First-principles data

Task: estimate the HSE06 result for NaCo5O3F5 in Cm (remark: not the ground state).
Answer: calculated largest eigenvalue gap in the neighborhood of the Fermi level 2.703 eV, calculated HOMO-LUMO energy gap ΔEHL 2.703 eV and highest spin moment of any atom 2.596 Bohr magnetons

Task: estimate the PBEsol result for a (001) film of MgFe2O3 (about 13 Å thick, with Co for the outermost Fe).
Answer: calculated bandgap energy 0.00 eV